{"compound": "K2TaNbO6", "space_group": "I4mm", "method": "MACE-MPA-0 (machine-learned potential)", "mixing energy relative to KNbO₃ and KTaO₃ in the P4mm structure [meV per atom]": 0.658}